compound	symmetry	functional	result
MnP-type PdGe	Pnma	r²SCAN	shear modulus 53 GPa; Young's modulus 141 GPa
monoclinic ZnNi2ZrO5	P2_1/c, #14	r2SCAN+U	energy of formation -2.15 eV/atom
monoclinic PtGaAlO5	P2/m, #10	r²SCAN	energy of formation -1.90 eV/atom
monoclinic BaV3NS4	P2_1/c, #14	r²SCAN	energy of formation -1.47 eV/atom